Computed values

the water-mediated scission of the Si–O bond in the silicon model cluster SiH(SiH3)2–OH in the aqueous phase (associative mechanism in pure water, 3 extra explicit H2O, alternative to the lowest-energy path found) was studied in ωB97M-V/SMD//B3LYP-D4 (remark: this method missed its lab check), where its Gibbs energy barrier at 25 °C (largest rise from the reactants or any minimum reached first) equals 95.8 kJ/mol.